Computed values

Calculations on the (11-20) face of CdPb3S4 (space group R-3m) (film thickness 10.2 Å) with DFT (PBEsol) yield an avg. NN distance rNN of 2.658 Å, a film thickness (nucleus to nucleus) of 8.495 Å and a minimum interatomic distance of 2.429 Å.
With DFT (PBE), we obtain for the (100) face of Ga3Al2P5 (space group I-4m2) (film thickness 7.8 Å) an avg. NN distance rNN of 2.354 Å, a film thickness (nucleus to nucleus) of 6.318 Å and a minimum interatomic distance of 2.335 Å.
Calculations on the (110) face of LiPtSc2 (space group Fm-3m) (film thickness 7.0 Å) with DFT (PBE) yield an avg. NN distance rNN of 2.787 Å, a film thickness (nucleus to nucleus) of 6.407 Å and a minimum interatomic distance of 2.674 Å.
Calculations on the (11-20) surface of Ti (space group P6/mmm) (9.0 Å film) with DFT (PBEsol) yield an avg. NN distance rNN of 2.636 Å, a film thickness (nucleus to nucleus) of 6.684 Å and a minimum interatomic distance of 2.555 Å.
Calculations on the (001) surface of W3Mo2Si10 (space group Fmmm) (11.3 Å film) with r2SCAN meta-GGA yield an avg. NN distance rNN of 2.539 Å, a film thickness (nucleus to nucleus) of 9.084 Å and a minimum interatomic distance of 2.503 Å.
With DFT (PBEsol), we obtain for the (11-20) face of GaBP2 (space group P3m1) (film thickness 5.2 Å) an avg. NN distance rNN of 2.026 Å, a film thickness (nucleus to nucleus) of 4.053 Å and a minimum interatomic distance of 1.895 Å.
With DFT (PBEsol), we obtain for the (0001) face of Sn3Pt2 (space group P6_3/mmc) (film thickness 6.5 Å) an avg. NN distance rNN of 2.696 Å, a film thickness (nucleus to nucleus) of 4.422 Å and a minimum interatomic distance of 2.656 Å.
With DFT (PBE), we obtain for the (11-20) face of ZrMgN2 (space group R-3m) (film thickness 4.8 Å) an avg. NN distance rNN of 2.169 Å, a film thickness (nucleus to nucleus) of 3.112 Å and a minimum interatomic distance of 2.139 Å.
With rev-vdW-DF2, we obtain for a 2D sheet of AlInSeTe (space group P3m1) (thickness of 2 layers) an avg. NN distance rNN of 2.662 Å, a height difference Δz between the highest and lowest atoms of 13.76 Å and an average interlayer distance d of 8.616 Å.
With DFT (PBE), we obtain for the (110) surface of rock-salt ZrN (space group Fm-3m) (4.9 Å film) an avg. NN distance rNN of 2.227 Å, a film thickness (nucleus to nucleus) of 3.100 Å and a minimum interatomic distance of 2.209 Å.
Calculations on the (010) face of LiNa5C6 (space group Imm2) (film thickness 18.2 Å) with r2SCAN meta-GGA yield an avg. NN distance rNN of 1.882 Å, a film thickness (nucleus to nucleus) of 16.11 Å and a minimum interatomic distance of 1.250 Å.
Calculations on a 2D sheet of C (space group R-3m) (thickness of 3 layers) with rev-vdW-DF2 yield an avg. NN distance rNN of 1.423 Å, a height difference Δz between the highest and lowest atoms of 6.866 Å and an average interlayer distance d of 3.433 Å.